Calculated properties

BiAg3O4 [P-43n] was studied in r2SCAN, where its mean Bader charge on silver atoms equals 0.78 e, its mean Bader charge on bismuth atoms equals 1.85 e and its mean Bader charge on oxygen atoms equals -1.05 e.